## lithium thioantimonite (space group R-3)
DFT (PBEsol) results
remark: doubtful
electron effective mass: 0.76 m_e

## cubic spinel zinc gallate
DFT (PBEsol) results
electron effective mass: 0.24 m_e

## BrI3La2O4Sb2 (space group I4mm)
r2SCAN+D3(BJ) results
electron effective mass: 0.27 m_e

## Pb4SSe3 (space group C2/m)
r2SCAN meta-GGA results
remark: doubtful
electron effective mass: 0.16 m_e

## BaGe3O4 (space group P-62c)
DFT (PBEsol) results
electron effective mass: 0.51 m_e

## MgN2Ti (space group R-3m)
DFT (PBEsol) results
remark: doubtful: the gap is so narrow that the bands may be inverted
electron effective mass: 0.41 m_e

## As2O9S2 (space group P2_1/c)
LMBJ results
electron effective mass: 1.80 m_e

## Mg3O6Sn2Zn (space group P4mm)
r2SCAN meta-GGA results
electron effective mass: 0.37 m_e

## Au3TaS3Te (space group R3m)
DFT-LDA results
electron effective mass: 0.23 m_e

## C8H10N2 (space group P2_1/c)
HSE06+D3(BJ) results
electron effective mass: 1.47 m_e

## C3I3P3 (space group R-3c), at 3 GPa
DFT-LDA results
electron effective mass: 0.42 m_e

## As3BGa4Sb2 (space group Cm)
optB88-vdW results
electron effective mass: 0.03 m_e

## Ag2CdSe4Si (space group Pmn2_1)
DFT-LDA results
remark: doubtful: the gap is so narrow that the bands may be inverted
electron effective mass: 0.06 m_e

## Pb3ZnSSe3 (space group Cm)
SG4 results
electron effective mass: 0.26 m_e

## Hg3Mg5S7Se (space group P3m1), biaxially strained by -1% in the (0001) plane
DFT-LDA results
electron effective mass: 0.14 m_e

## C2H7N3O2 (space group P-1), at 4 GPa
HISS results
electron effective mass: 2.67 m_e

## PtS8Sn2Zr (space group C2/m)
DFT (PBEsol) results
electron effective mass: 0.39 m_e

## Mg3ZnN2O (space group P4/mmm)
HSE06 hybrid DFT results
electron effective mass: 0.49 m_e

## AsB3Sb2 (space group P3m1)
HSE06 hybrid DFT results
electron effective mass: 0.29 m_e

## tungsten thiotetrabromide (space group P-1), cell parameters taken from WSCl4
DFT-LDA results
remark: doubtful
electron effective mass: 1.24 m_e

## cadmium diarsenide (space group I4_122), biaxially strained by +0.8% in the (100) plane
r2SCAN meta-GGA results
electron effective mass: 0.22 m_e
experiment: unstrained CdAs2 (I4122): electron mass = 0.2 m_e

## C18H18Cl2N2O2 (space group P-1)
HSE06+D3(BJ) results
remark: doubtful
electron effective mass: 3.34 m_e

## MgSc2SnN4 (space group Pmm2)
TM results
electron effective mass: 0.18 m_e

## CS2 (space group Pbcn), at 6 GPa
EV93 results
remark: doubtful
electron effective mass: 0.88 m_e